DFT results

r2SCAN + Boltzmann transport with a constant relaxation time run on orthorhombic NbVP in Pnma, #62, geometry optimized at the r²SCAN level, axis convention b < a < c (remark: this method missed its lab check on Hall coefficients for a constant mean free path) finished: low-field ordinary Hall constant at 295 K for a field applied along the a direction (positive if hole-like) = -3.04 ×10⁻¹⁰ m³/C, ordinary R_H (B ∥ b, B → 0, 295 K) = -2.54 ×10⁻¹⁰ m³/C, normal Hall coefficient at 295 K in a weak magnetic field parallel to c (negative for n-type conduction) = -1.97 ×10⁻¹⁰ m³/C, ordinary Hall effect (OHE) coefficient averaged over orientations at 295 K (weak field, negative for electrons) = -2.51 ×10⁻¹⁰ m³/C